{"compound": "Si0.5Ge0.5(100)-(2×1), with one H on each dimer atom", "system": "reaction Si-H* + HfCp(NMe2)3 → Si-Hf(C5H5)(NMe2)2* + HNMe2 (HfCp(NMe2)3 = (cyclopentadienyl)tris(dimethylamido)hafnium), 1.22 nm² cell", "method": "HSE06-D3(BJ)//r²SCAN+rVV10", "remark": "not checked against measurements; one random arrangement of the alloy", "reaction energy (from the separated reactants to the adsorbed products) [eV]": -0.90, "reaction energy (from the separated reactants to the separated products) [eV]": -0.51, "desorption energy of the gaseous product [eV]": 0.39}
{"compound": "W (110), bare", "system": "reaction Ru(tmm)(CO)3 → C7H5O3Ru* + H* (by C-H scission; Ru(tmm)(CO)3 = tricarbonyl(trimethylenemethane)ruthenium) at a full inhibitor layer of aniline (bound by aniline → C6H6N* + ½ H2; 2.7 per nm²), simulation cell cross-section 1.48 nm²", "method": "optB88-vdW//r²SCAN+rVV10", "remark": "not checked against measurements", "reaction energy (from the separated reactants to the adsorbed products) [eV]": 0.49}
{"compound": "bare Cu(111)", "system": "H2O adsorbed on a full inhibitor layer of thiophene (bound by thiophene → C4H3S* + ½ H2; 4.7 per nm²), 1.48 nm² cell", "method": "r²SCAN+rVV10", "remark": "includes a rearrangement of the surface; the reference surface relaxed to a lower form", "change in the cell's dipole moment on adsorption (positive if its positive end points outward) [e Å]": -0.34, "change in work function on adsorption [eV]": 0.41, "zero-point correction to the adsorption energy [eV]": 0.07, "harmonic entropy of adsorption (250 °C, 1 bar) [J/(mol K)]": -123}
{"compound": "NH2-covered SiO2(101) in the α-cristobalite phase with an areal density of 4.9 NH2/nm²", "system": "reaction N-H* + MoOCl4 → N-MoOCl3* + HCl, simulation cell cross-section 1.63 nm²", "method": "r²SCAN+rVV10", "remark": "not checked against measurements; the slab has a lower form; the surface is metastable, as it has a lower form", "reaction energy (from the separated reactants to the separated products) [eV]": -0.35}
{"compound": "Ru (10-10), bare", "system": "reaction Ru(EtCp)2 → Ru(EtCp)* + EtCp* (Ru(EtCp)2 = bis(ethylcyclopentadienyl)ruthenium), simulation cell cross-section 0.92 nm²", "method": "optB88-vdW//r²SCAN+rVV10", "remark": "r2SCAN+rVV10 missed its lab check on barriers; a higher saddle may lie on the way; crowded by its periodic images; its electronic state is in doubt; r2SCAN+rVV10's magnetism here may be an artefact; the adsorbed molecule has a nearly broken bond; the saddle may be that of another motion", "activation barrier (from the adsorbed state) [eV]": 0.67}
{"compound": "Co (0001), bare", "system": "tetrakis(ethylmethylamido)hafnium adsorbed, simulation cell cross-section 1.47 nm²", "method": "r²SCAN+rVV10", "molecular adsorption energy (negative if bound) [eV]": -2.61}
{"compound": "Si(100)-(2×1), with one H on each dimer atom, carrying the product of RuO4 → RuO3* + O* (with further changes of bonds, opening one of the surface's Si-Si bonds, with one of its O inserted into a bond of the surface)", "system": "reaction RuO(μ-O)2* + H2 → RuH(OH)(μ-O)2*, simulation cell cross-section 1.18 nm²", "method": "r²SCAN+rVV10", "remark": "not checked against measurements; its electronic state is in doubt; the precursor's own reaction is doubtful; the reference surface relaxed to a lower form; the surface rearranged as it relaxed", "activation barrier (from the adsorbed state) [eV]": 0.15, "transition-state energy (relative to the separated reactants) [eV]": 0.08, "largest barrier from a minimum on the path itself [eV]": 1.22}
{"compound": "adsorbate-free amorphous Al2O3", "system": "reaction Ru(dmbd)(CO)3 → Ru(dmbd)(CO)2* + CO (Ru(dmbd)(CO)3 = tricarbonyl(2,3-dimethylbutadiene)ruthenium), in-plane cell area 1.11 nm², pressure of the gas 10 Pa", "method": "transition-state theory on optB88-vdW//r²SCAN+rVV10", "remark": "r2SCAN+rVV10 missed its lab check on sticking probabilities; one patch of a glass that a learned potential made", "log10 of the net rate per site in s⁻¹, ignoring competing reactions (150 °C)": -0.4, "log10 of the net rate per site in s⁻¹, ignoring competing reactions (250 °C)": -0.7, "log10 of the net rate per site in s⁻¹, ignoring competing reactions (350 °C)": -0.8, "log10 of the net rate per site in s⁻¹, ignoring competing reactions (450 °C)": -1.0}
{"compound": "TiN(111), with a full layer of O in the places of the next N, and H on one O in three, carrying the product of Ru(chd)(CO)3 → Ru(chd)(CO)2* + CO", "system": "reaction Ru(chd)(CO)2* + H2 → Ru(chd)(CO)2(H2) (which leaves the surface), 0.93 nm² cell", "method": "rev-vdW-DF2//r²SCAN+rVV10", "remark": "not checked against measurements", "activation barrier (from the adsorbed state) [eV]": 0.52, "transition-state energy (relative to the separated reactants) [eV]": 0.39, "reaction energy (from the separated reactants to the adsorbed products) [eV]": -0.18, "reaction energy (from the separated reactants to the separated products) [eV]": 0.51, "desorption energy of the gaseous product [eV]": 0.68}
{"compound": "amorphous HfO2 with 6.7×10¹⁴ OH/cm²", "system": "reaction O-H* + InMe3 → O-InMe2* + CH4 (InMe3 = trimethylindium) at a full inhibitor layer of aniline (bound by aniline + OH* → C6H6N* + H2O; 4.2 per nm²), less one molecule per cell,, simulation cell cross-section 1.19 nm²", "method": "rev-vdW-DF2//r²SCAN+rVV10", "remark": "not checked against measurements; one patch of a glass that a learned potential made", "transition-state energy (relative to the separated reactants) [eV]": -0.11, "activation barrier (from the adsorbed state) [eV]": 0.51, "shift of the transition-state energy by the inhibitor (inhibited less uninhibited surface, each at its best site) [eV]": 0.45, "reaction energy (from the separated reactants to the adsorbed products) [eV]": -1.86, "reaction energy (from the separated reactants to the separated products) [eV]": -1.68}
{"compound": "pristine C54-TiSi2(001)", "system": "reaction Ru(C6H6)(chd) → Ru(C6H6)* + chd* (Ru(C6H6)(chd) = (benzene)(1,3-cyclohexadiene)ruthenium), in-plane cell area 1.57 nm², pressure of the gas 10 Pa", "method": "transition-state theory on r²SCAN+rVV10", "remark": "this method missed its lab check on sticking probabilities; from a constrained structure, not a true saddle; the adsorbed molecule has a nearly broken bond; the slab has a lower form; with estimated vibrations", "log10 of the prefactor of the reaction from the adsorbed state in s⁻¹ (250 °C)": 14.1, "log10 of the rate constant of the reaction from the adsorbed state in s⁻¹ (250 °C)": 5.1}
{"compound": "β-Si3N4(0001) (surface groups per nm²: 6.0 Si-H, 6.0 NH)", "system": "reaction N-H* + Hf(NMe2)4 → N-Hf(NMe2)3* + HNMe2 (Hf(NMe2)4 = tetrakis(dimethylamido)hafnium), simulation cell cross-section 1.50 nm²", "method": "r²SCAN+rVV10", "remark": "not checked against measurements; the gaseous product is hardly bound there", "reaction energy (from the separated reactants to the adsorbed products) [eV]": -0.01}
{"compound": "bare c-TaN(100) (distorted)", "system": "reaction Hacac → acac* + H* (by O-H scission, with the H going to the surface's N; Hacac = acetylacetone (enol)), simulation cell cross-section 1.54 nm²", "method": "RPBE//r²SCAN+rVV10", "remark": "not checked against measurements; a structure isn't fully relaxed; its electronic state is in doubt; the ideal slab's distortion is peculiar to this cell", "reaction energy (from the separated reactants to the adsorbed products) [eV]": -1.30}
{"compound": "native oxide of tungsten, modeled as amorphous WO3 with 4.1 OH per nm²", "system": "tricarbonyl(trimethylenemethane)ruthenium adsorbed on a full inhibitor layer of 3-hexyne (bound by hexyne + H* → C6H11*; 2.7 per nm²), less one molecule per cell,, simulation cell cross-section 1.46 nm²", "method": "r²SCAN+rVV10", "remark": "not checked against measurements; one patch of a glass that a learned potential made", "molecular adsorption energy (negative if bound) [eV]": -0.73}
{"compound": "Mo(110) surface covered by half a monolayer of oxygen on triply coordinated sites in a (2×1) pattern", "system": "reaction Ru(tmm)(CO)3 → Ru(tmm)(CO)2* + CO* (Ru(tmm)(CO)3 = tricarbonyl(trimethylenemethane)ruthenium), simulation cell cross-section 1.12 nm²", "method": "rev-vdW-DF2//r²SCAN+rVV10", "remark": "r2SCAN+rVV10 missed its lab check on barriers", "transition-state energy (relative to the separated reactants) [eV]": -0.22}
{"compound": "bare β-Mo2N(001)", "system": "reaction SiMe3(NMe2) → SiMe3* + NMe2* (SiMe3(NMe2) = (dimethylamino)trimethylsilane), simulation cell cross-section 1.44 nm²", "method": "rev-vdW-DF2//r²SCAN+rVV10", "remark": "r2SCAN+rVV10 missed its lab check on barriers; its electronic state is in doubt; r2SCAN+rVV10's magnetism here may be an artefact; the path was followed in a higher electronic state; the slab has a lower form", "activation barrier (from the adsorbed state) [eV]": 0.97, "transition-state energy (relative to the separated reactants) [eV]": -0.38}